First-principles data

monolayer WSSe (S side down) on TiS2 | r²SCAN+rVV10 | ideal work of separation (unrelaxed): 0.282 J/m2 | vertical separation d$_z$ at the interface: 3.292 Å | contact work function: 5.978 eV | sheet-induced vacuum level shift: -0.939 eV
Nb3In on 4H-SiC(000-1) | r²SCAN | interfacial energy σ: 1.18 J/m2
IrO$_2$ on top of CdTe(110) | r²SCAN | interfacial energy σ: -0.13 J/m2
Sr on top of AlP(110) | r²SCAN | interfacial energy σ: -0.93 J/m2
cubic YRh$_2$(110) on top of orthorhombic La$_4$O$_4$Se$_3$(110) | r²SCAN+rVV10 with HSE06 band edges (remark: this method failed a lab check: a barrier's change between two metals on one substrate) | barrier height Φ$_{Bn}$: 1.14 eV | barrier height Φ$_{Bp}$: 1.08 eV
cubic CdS(100) with a cubic RbMnF$_3$(100) overlayer | r²SCAN+rVV10 | work of separation: 0.70 J/m2 | d$_{min}$ (film–substrate): 2.27 Å | interfacial dipole shift: 0.45 eV
NiGe(212)/Ge(001) interface with Ga substituted for Ge, 0.78×10¹⁴ cm⁻² | r²SCAN (remark: the Fermi level reaches a band edge; an idealized interface; this method failed its lab check) | dopant-induced shift of the electron Schottky barrier: 0.01 eV
Rh(111)/ZnTiO$_3$(0001) interface | r²SCAN+rVV10 (remark: this method failed a lab check: a work of adhesion's change between two substrates) | work of separation: 1.32 J/m2 | metal–substrate work of adhesion W$_a$ (not exceeding 2σ_metal): 1.32 J/m2 | equilibrium contact angle: 120 deg